First-principles data

At the DFT (r2SCAN) level, B diffusion along the Σ3 (112)[1-10] symmetric tilt grain boundary in fcc Ir (remark: this method missed its lab check) shows a solute segregation energy from the preferred site in bulk iridium (negative for binding) of -1.59 eV.